Calculated properties

gaseous CF2Br, name: bromodifluoromethyl radical; binary-encounter-Bethe (BEB) theory on G0W0 levels//ωB97X-D3(BJ) (remark: not checked against measurements); electron energy at the peak of the ionisation cross section: 87 eV
isolated slab with 6 metal-atom layers built from bulk antipolar Pbca HfO2 in the (010) orientation, indexed with a = 10.0 Å, b = 5.2 Å, c = 5.0 Å, 2 × (O → 2 F) per 50 Å² surface cell on each side; one-shot HSE06 on r2SCAN+rVV10 orbitals and geometries (remark: not checked against measurements; the k-mesh can miss a band edge); mean electron affinity χ of the two faces, referenced to the bulk conduction band minimum: 2.95 eV
α-Al2O3 (R-3c), Rh on Al's site, charge +2, spin 1, about C1 symmetry, nucleus: O with 1 Rh at 1.84 Å and 3 Al at 1.93 to 2.11 Å, 1.84 Å from the atom with the most spin; r2SCAN on HSE06 geometries (remark: in a test radical the isotropic part was over 25% off the all-electron value); isotropic hyperfine parameter a for ¹⁷O: -19.1 MHz; ¹⁷O dipolar hyperfine coupling T (A∥ = a_iso + 2T): -11.7 MHz
additional F atom in a-Al60Ti40, single cell, lowest-energy site, Ti neighbors at 2.05, 2.05, 2.08 and 2.12 Å, no ZPE; r2SCAN (remark: not checked against measurements; a learned potential made the glass); solution energy per atom at the most stable site relative to F2 gas: -3.75 eV
surface reaction CH3C_ads → CH3_ads + C_ads over Rh(100); rev-vdW-DF2; d(C–C) at the saddle point for the bond being cleaved: 2.00 Å; magnitude of the imaginary vibrational wavenumber at the saddle point, slab kept rigid: 401 cm^-1; net adsorbate charge at the transition state from Bader analysis: -0.42 e; ZPE(TS) − ZPE(reactant state): -0.07 eV
AlN (aluminum nitride), S–Ge complex (SN–GeAl), lowest-energy structure taken separately for each charge; HSE06 (remark: the pair may not be bound; not checked against measurements); hydrostatic strain-induced shift in formation energy for charge state q = +2 at ΔV/V = -1.5%, with E_F at the valence band maximum: 264 meV; hydrostatic strain-induced shift in formation energy for charge state q = +2 at ΔV/V = +1.5%, with E_F at the valence band maximum: -257 meV; change in defect formation energy at -2% biaxial strain in the (001) plane for charge state +2, with the Fermi level at the VBM: 174 meV; change in defect formation energy at +2% biaxial strain in the (001) plane for charge state +2, with the Fermi level at the VBM: -145 meV; strain-induced shift in formation energy for the lowest-energy defect orientation, uniaxial stress along [100], -1% strain, q = +2, E_F = E_VBM: 18 meV; strain-induced shift in formation energy for the lowest-energy defect orientation, uniaxial stress along [100], +1% strain, q = +2, E_F = E_VBM: -24 meV
ordered Hf0.5Zr0.5O2 (Pc, no. 7), H–C complex (H_i–C_O), on the O sublattice with 2 Hf and 1 Zr neighbours, average bond length 2.11 Å, total magnetization 1 μB for q = 0 and 0 μB for q = -1, in a metastable structure at q = -1; HSE06 (remark: one charge is never the lowest (negative U)); generalized coordinate change ΔQ, charge states 0/-1: 2.68 amu^½ Å; largest atomic displacement between the 0 and -1 charge states: 0.38 Å
N vacancy with 2 H atoms added near the interface between Al2O3 and GaN(0001), 6.2 Å deep in GaN, interface 2, N-face (000-1) GaN/Al2O3; HSE06 (remark: one site in one model; this method missed its lab check); isotropic part of the 69Ga hyperfine tensor at the atom with the largest spin, charge state +2: 1781.8 MHz
In-Ga-O in the amorphous phase (In:Ga at. ratio 1:5), O atom (bonded to 4 Ga; 3.62 Å from the defect) at interstitial H (charge +1; as a hydroxyl; nearest metals Ga at 2.3 Å, Ga at 2.5 Å, Ga at 2.6 Å, Ga at 2.7 Å and Ga at 2.9 Å); HSE06 on r2SCAN geometries (remark: such values missed their lab check; a learned potential made the glass); electric quadrupole coupling constant C_Q of the O-17 nucleus: -2.70 MHz
transition state in the aqueous oxidation of the Ge-Ge bond of GeH2(OH)-GeH3 (a cluster model of germanium) by H2O2 with NH3, 3 further explicit waters, etchant at 1 mol/L, its parts already together, one-step oxidation; at this point: 2 Ge-O bonds form, Ge-Ge breaks, O-O breaks and H transfer; B3LYP-D4/C-PCM; internuclear distance of the scissile Ge–Ge bond to the leaving group: 2.623 Å; magnitude of the imaginary wavenumber: 480 cm^-1; incipient Ge–O bond length: 1.910 Å; angle between the forming bond and the leaving-group bond: 68 °
polar o-HfO2 co-doped on the cation sublattice with Y (12.5%) and W (6.25%), fully relaxed, single Hf26Y4W2O64 SQS; HSE06 on r2SCAN+rVV10 geometries (remark: not checked against measurements); calculated bandgap energy (counting any defect levels): 3.75 eV
amorphous In-Ga-Zn oxide (In:Ga:Zn = 3:2:1), O atom (bonded to 2 In and 2 Ga; 2.00 Å from the defect) at an O vacancy with one H 2.4 Å away (charge -1; as H on metal; the missing O was bonded to 1 In, 1 Ga and 2 Zn; the metals nearest to the vacant site are In at 1.7 Å, In at 1.9 Å, Ga at 2.5 Å, In at 2.5 Å and In at 3.4 Å); LAK on r2SCAN geometries (remark: such values missed their lab check; a learned potential made the glass; it may ionize in a larger cell; metals trap two of the electrons, and in HSE06 such forms are almost never as stable as charge +1); electric quadrupole coupling constant C_Q of the O-17 nucleus: -4.58 MHz
reaction Al(iPr-amd)Cl* → AlCl* + iPr-amd* on Al/Cu-terminated η2-CuAl(001) (axes b < c < a), iPr-amd: N,N'-diisopropylacetamidinate; rev-vdW-DF2 (remark: this method puts whole depositions too far uphill); surface reaction energy ΔE, each adsorbate in its own cell: 0.40 eV
In-Ga-O in the amorphous phase (In:Ga at. ratio 1:1), O atom (bonded to 2 In and 2 Ga at 1.89 to 2.30 Å), sample 6, generated by quenching, no defect introduced; r2SCAN (remark: such values missed their lab check; a learned potential made the glass); electric quadrupole coupling constant C_Q of the O-17 nucleus: -3.34 MHz; EFG asymmetry parameter η: 0.69
2H-WSe2 (P63/mmc) with a substitutional Cl_Se density of 5.0×10²⁰ cm⁻³ (1.56% of the Se sublattice), layered crystal in bulk form, neutral dopant superlattice, r2SCAN+rVV10 cell parameters of the undoped host, SOC excluded; LAK on r2SCAN+rVV10 geometries (remark: not checked against measurements); impurity scattering potential for electrons (rms matrix element times cell volume) at q = 1.10 Å⁻¹ and 0.02 eV from the conduction band edge: 42 eV Å³
fluorinated MgO(111), with 13.1 F per nm², reaction Mg* + F* + HCl(g) → MgCl* + HF(g) at a top Mg atom (originally bonded to 3 O and 3 F), 1.22 nm² cell; r2SCAN+rVV10 (remark: not checked against measurements); reaction energy of the ligand's uptake: 0.72 eV
gaseous Rh(NH2)4F2; ωB97M-V//ωB97X-D3(BJ) (remark: spin-contaminated); energy of the quartet relative to the doublet: 38.6 kJ/mol
(10-14) CoCl2, top Co atom (originally bonded to 5 Cl) carrying 2 NMe2 (the surface has 2 Cl fewer), 1.49 nm^2 surface supercell; r2SCAN+rVV10; Bader net atomic charge (NAC) of Co: 1.18 e; overall QTAIM (Bader) charge of the ligands: -0.91 e; Δz of the Co atom (positive outward): 0.31 Å; shortest cobalt–surface bond length: 2.38 Å; remaining surface coordination of the Co atom, ligands excluded: 2
beta-silicon nitride (P63/m, no. 176), Ta incorporated on the Si sublattice (TaSi); DD-RSH-CAM; nearest-neighbour distance d_NN of Ta (neighbour: N), charge -3: 1.79 Å; off-center displacement of Ta (charge state -3): 0.80 Å
monoclinic ZrO2(-111) hydroxylated to 4.5 bridged OH groups/nm², C atom (bonded to H, C and 2 Co) of intact adsorbed dicobalt hexacarbonyl tert-butylacetylene, 0.75 nm⁻² coverage; r2SCAN on r2SCAN+rVV10 geometries (remark: at best metastable, as a reacted form is lower; less sure, as electrons probably drifted into a level that the hole pulls down); final-state Bader charge of C, including the core-hole charge: -1.25 e; core-hole-induced increase in the adsorbate's Bader electron count (overestimates CT): 0.10
bare molybdenum (110) substrate, band of the in-plane vibration of H bonded to three Mo (mixed with the up-and-down vibration of H bonded to three Mo; the lower in wavenumber of 2 such; one mode per cell) at the reacting site before the step Et* + H* → C2H6 (earlier: C2H6 dissociates at a bond to H), supercell cross-section 1.1 nm²; PBEsol (remark: such values missed their lab check in r2SCAN+rVV10); harmonic frequency: 846 cm^-1
clean Si0.25Ge0.75(001)-2×1, band of the bend of SiH bonded to two Ge and Si (2 modes per cell) at the reacting site after the step SiH3CH3(g) → SiH2CH3* + H* (at the two atoms of one dimer (bare Si and bare Si)), supercell cross-section 2.5 nm²; PBEsol (remark: not checked against measurements; the product may have lower forms; rough, from few k-points); IR intensity per cell summed over both in-plane directions: 560 km/mol
AlN with dual cation substitution by Li (4.17%) and Si (8.33%) in the layered-hexagonal (h-BN-type) phase, layers held planar, fully relaxed, single Al42Si4Li2N48 SQS; HSE06 on r2SCAN+rVV10 geometries (remark: not checked against measurements); VBM relative to wurtzite, aligned at the anions: 0.35 eV; conduction band minimum relative to that of the wurtzite phase, anion-aligned: 0.21 eV
outward diffusive transport of F at the mixed Ni–Si termination of NiSi(010), axis convention b < a < c, the least-bound F of an adlayer with θ(F) = 5.2 nm⁻² (3 per cell), other F atoms remaining on the surface, hop from the preferred site 2.15–4.3 Å deep to the preferred site 0–2.15 Å deep; r2SCAN+rVV10 + harmonic transition-state theory on rescaled rev-vdW-DF2 geometries and vibrations (remark: not checked against measurements; a whole plane shifted sideways, so it may depend on the slab's size); log10 k (k in s⁻¹) at 200 °C: 3.8; log10 k (k in s⁻¹) at 300 °C: 5.4; log10 k (k in s⁻¹) at 400 °C: 6.5